When an Al<sub>Zn</sub> center in IGZO (P2/m) (cation-ordered structure, lowest-energy configuration for each charge state) is calculated with HSE (remark: not checked against measurements), the change in formation energy at a hydrostatic volume change of -1.5% (charge +1, Fermi level at the valence band top) is -49 meV, the change in formation energy at a hydrostatic volume change of +1.5% (charge +1, Fermi level at the valence band top) is 44 meV, the change in formation energy at -2% biaxial strain in the (001) plane (charge +1, Fermi level at the valence band top) is -287 meV, the change in formation energy at +2% biaxial strain in the (001) plane (charge +1, Fermi level at the valence band top) is 205 meV, the change in formation energy at -1% strain under uniaxial stress along [100] (charge +1, Fermi level at the valence band top) is -41 meV and the change in formation energy at +1% strain under uniaxial stress along [100] (charge +1, Fermi level at the valence band top) is 38 meV.
We ran PBEsol on HSE06 geometries on Mo on Hf's site in monoclinic HfO2 (P21/c) (charge -1, spin 3/2, about C1 symmetry, nucleus: Mo with 6 O at 2.02 to 2.24 Å, part of the defect and with the most spin) (remark: transition-metal guests' couplings missed their lab check; the orbital term is left out, and may be large) and found that its isotropic ⁹⁵Mo hyperfine coupling a is 63.0 MHz and its axial ⁹⁵Mo hyperfine coupling b (A∥ = a + 2b) is -2.35 MHz.
We ran r2SCAN+rVV10 on the reaction Si-O + H2O → Si-OH + H-O of one molecule with one Si-O bond in amorphous SiO2 of low density (at one 1.63 Å bond picked as typical, with the attacked Si bonded to 4 O, and the leaving O to 2 Si at an angle of 136° to the bond, at the transition state) (remark: the glass is a bond-switching model) and found that its imaginary wavenumber with the rest of the glass held still is 186 cm-1, its distance from the attacked Si to the leaving O is 1.94 Å, its distance from the attacked Si to the molecule's O is 1.77 Å, its distance from the molecule's O to the transferred H is 1.39 Å and its distance from the leaving O to the transferred H is 1.07 Å.